First-principles data

Formula	Space group	Theory	Formation energy per atom [eV per atom]	experiment
orthorhombic Y2Zr2O7 (yttrium zirconate)	Amm2	r²SCAN	-3.7	Y2Zr2O7 (Fm-3m): formation enthalpy -985.18 kcal/mol (298 K)
tetragonal ScTaFe4Al2	P4/mmm	r²SCAN	-0.1	-
tetragonal Mn2IrPd	I4/mmm	r²SCAN	-0.3	-
monoclinic NaSc3Ti5V6N15	C2	PBEsol	-1.5	-
Na2CrTcO6	P21/c	r2SCAN+U	-1.9	-
cubic Sc3Ni8Zn3Al2	Pm-3m	r²SCAN	-0.5	-
trigonal Au2SbSe3	P-3m1	r2SCAN+rVV10	0.1	-
monoclinic Ti2Se5	P21/m	r2SCAN+rVV10	-1.1	-